Computed values

Task: estimate the r2SCAN meta-GGA result for SrMo2O4 in #11.
Answer: ρ_calc 6.51 g/cm³, ΔE vs. competing phases 207 meV atom⁻¹, atomization energy per atom 5.66 eV/atom and Fermi-level density of states 0.30 per eV per atom